{"formula": "LaYSc2O6", "sg": "I-42m, no. 121", "xc": "GGA-PBEsol", "a-axis length [Å]": 5.591, "unit-cell parameter c [Å]": 8.009, "crystallographic density Dx [g/cm3]": 5.487, "average distance from each atom to its closest neighbor [Å]": 2.115, "average distance between Sc and its 6 nearest neighbours [Å]": 2.054}
{"formula": "Ga3P2Sb", "sg": "P3m1", "case": "Zn substituting for Ga (next to 4 P), 8.33% Zn", "xc": "GGA-PBE", "electronic density of states near the Fermi level (within about 0.4 eV) [states/eV per atom]": 0.086}
{"formula": "NbWO4", "sg": "Cmmm, no. 65", "case": "neutral W-site vacancy (VW), supercell size: 24 atoms", "xc": "RPBE", "electronic density of states near the Fermi level (within about 0.4 eV) [states/eV per atom]": 0.329}
{"formula": "B2 ZrRu", "sg": "Pm-3m", "case": "neutral H interstitial, 32-atom cell", "xc": "GGA-PBEsol", "electronic density of states near the Fermi level (within about 0.4 eV) [states/eV per atom]": 0.392}
{"formula": "In3P2Sb(100)", "sg": "I-4m2, no. 119", "case": "thickness t = 8.6 Å", "xc": "DFT-LDA", "remark": "doubtful: it includes the strain energy of another functional's geometry", "γ_surf [J m-2]": 0.63}
{"formula": "WMoC2", "sg": "P-3m1, no. 164", "xc": "r²SCAN", "electronic density of states near the Fermi level (within about 0.4 eV) [states/eV per atom]": 0.288}
{"formula": "In3PAsSb", "sg": "Cm, no. 8", "xc": "GGA-PBEsol", "remark": "without LO-TO splitting", "highest optical phonon frequency at Γ [1/cm]": 306}
{"formula": "Cs2AlGaS4", "sg": "C2, no. 5", "xc": "GGA-PBEsol", "polycrystalline longitudinal sound velocity [km/s]": 2.854, "vt (polycrystal) [km/s]": 1.563, "ΘD (elastic) [K]": 166.7}
{"formula": "rock-salt zirconium monocarbide(110)", "case": "thickness t = 8.3 Å", "xc": "GGA-PBEsol", "E_vac − EF [eV]": 3.56, "experiment": "ZrC (Fm-3m): work function 3.8 eV"}
{"formula": "TiSeS", "sg": "P-3m1, no. 164", "case": "neutral S-site vacancy (VS), supercell size: 24 atoms", "xc": "PBE+D3(BJ)", "average nearest-neighbor outward relaxation at the defect site [Å]": 0.167, "maximum atomic displacement in the host lattice [Å]": 0.172}
{"formula": "LiInTe2", "sg": "P3m1", "case": "(11-20) surface, 11.3 Å film", "xc": "PET-OMat-S (machine-learned potential)", "γ_surf [J m-2]": 0.19}
{"formula": "arsenic(III) iodide", "sg": "P-31m, no. 162", "case": "nanosheet, 1 ML", "xc": "PBE+D3(BJ)", "calculated energy band gap [eV]": 2.23, "experiment": "bulk AsI3 (R-3): band gap 2.31 eV (90 K, indirect, optical absorption)"}
{"formula": "NbMo(010)", "sg": "Cmmm, no. 65", "case": "thickness t = 18.2 Å", "xc": "GGA-PBEsol", "γ_surf [J m-2]": 2.74}
{"formula": "B2 AlNi", "xc": "r²SCAN", "electronic density of states near the Fermi level (within about 0.2 eV) [states/eV per atom]": 0.415, "mean magnitude of the group velocity on the Fermi surface [10⁵ m/s]": 7.383}
{"formula": "nonacobalt octasulfide", "sg": "I4/mmm, no. 139", "case": "Ni replacing Co (NiCo) (6-fold site), sublattice concentration 1/18", "xc": "r²SCAN", "electronic density of states near the Fermi level (within about 0.4 eV) [states/eV per atom]": 0.449}
{"formula": "Sn2SSe3", "sg": "P-1", "case": "neutral Se vacancy (site 3 of 3), 24-atom cell, from the pure elements", "xc": "PET-OMAD-S+D3(BJ) (machine-learned potential)", "E_form [eV]": 1.46}
{"formula": "zinc-blende aluminium arsenide(110)", "sg": "F-43m, no. 216", "case": "thickness t = 10.1 Å", "xc": "GGA-PBEsol", "E_vac − E_VBM [eV]": 5.35, "experiment": "AlAs (F-43m): ionisation energy 6 eV"}
{"formula": "Ge2Sb2S5", "sg": "Cm, no. 8", "xc": "r²SCAN", "average distance between Sb and its 6 nearest neighbours [Å]": 2.770}
{"formula": "TiZr2N3(10-10)", "sg": "P-3m1, no. 164", "case": "thickness t = 8.3 Å", "xc": "GGA-PBE", "E_vac − EF [eV]": 3.64}
{"formula": "hexagonal molybdenum monophosphide(11-20)", "case": "thickness t = 4.9 Å", "xc": "GGA-PBE", "electronic density of states near the Fermi level (within about 0.2 eV) [states/eV per atom]": 0.392}
{"formula": "ZrTiH2", "sg": "Pmmm, no. 47", "case": "neutral Ti interstitial (Ti(i)), supercell size: 32 atoms", "xc": "GGA-PBE", "electronic density of states near the Fermi level (within about 0.4 eV) [states/eV per atom]": 0.644}
{"formula": "Co2PtPd", "sg": "Cmmm, no. 65", "case": "neutral Pd-site vacancy (VPd), supercell size: 32 atoms", "xc": "revTPSS", "electronic density of states near the Fermi level (within about 0.4 eV) [states/eV per atom]": 1.138, "near-EF spin polarization [%]": -68.31, "total spin moment ms of the cell [μB]": 37.02, "maximum atom-resolved spin moment [μB]": 2.008}
{"formula": "BiAs", "sg": "R3m", "case": "neutral Bi-on-As antisite, 32-atom cell", "xc": "HSE", "calculated HOMO-LUMO gap [eV]": 0.000}
{"formula": "zinc-blende gallium bismide", "sg": "F-43m, no. 216", "case": "S replacing Bi (SBi), sublattice concentration 1/16", "xc": "PET-OMAD-S (machine-learned potential)", "substitution energy E_sub [eV]": -0.71}